BaZnGa2Ge (I-4m2) by PBEsol → basal-plane resistivity scaling figure of merit (ρ0λ) 16.38 10⁻¹⁶ Ω m², c-axis resistivity scaling figure of merit (ρ0λ) 34.12 10⁻¹⁶ Ω m², Poisson's ratio (Hill) 0.289, longitudinal wave velocity of the polycrystalline aggregate 3.802 km s⁻¹, transverse acoustic velocity vT in polycrystalline form 2.070 km s⁻¹, Debye temperature ΘD from the average sound velocity 247.2 K
Ti4VC4 (I4/m), on the lattice of Ti4HfC4 by HSE06 → mean density of states in a window of roughly ±0.2 eV centred on EF 0.395 states/eV per atom
Al₂P₂Sr (R3̄m) by r2SCAN → heat of formation -0.9 eV atom⁻¹
ordered Al₀.₅In₀.₅Sb (P4̄m2) by SCAN+rVV10 → energy of mixing ΔE_mix (reference states: InSb and AlSb, both in space group F4̄3m) 7.346 meV per atom
AlZr₅ (Cmmm), cell parameters taken from Zr₅In by LDA (VWN) (remark: doubtful: the average over energy may be far from the value at the Fermi level itself, and can even change the other way) → mean density of states in a window of roughly ±0.2 eV centred on EF 1.200 states/eV per atom
ordered CdS₀.₇₅Te₀.₂₅ (Amm2) by optB86b-vdW → calculated bandgap 0.2 eV
AsKTe₂ (R3m) by PET-MAD-S 1.6+D3(BJ) (machine-learned potential) → Hill shear modulus 17.26 GPa, Hill-averaged Young's modulus 44.10 GPa, C11 53.39 GPa, C12 23.78 GPa, C13 21.18 GPa, C33 58.15 GPa
ordered FrTlI₁.₅Br₀.₅ (Pm), uniaxial [001] strain of +1% by LC-ωPBE → calculated bandgap 8.3 eV
CuPt (Pmma) by mBEEF (remark: doubtful: it includes the strain energy of another functional's geometry) → heat of formation -0.1 eV atom⁻¹
Zr2TiTe2 (Cmcm) by optB88-vdW (remark: doubtful: it includes the strain energy of another functional's geometry) → heat of formation -0.6 eV atom⁻¹
Ir2MgGa (Fm-3m) by PBEsol → e-ph coupling constant 0.122, electron mean free path at 300 K 38.25 nm
ordered Cd₀.₂₅Hg₀.₂₅Zn₀.₅S (Cm) by PBEsol → directionally averaged hole effective mass (harmonic mean) 0.300 mₑ, Hill shear modulus 23.23 GPa, Hill-averaged Young's modulus 62.58 GPa, Poisson's ratio (Hill) 0.347, longitudinal wave velocity of the polycrystalline aggregate 4.281 km s⁻¹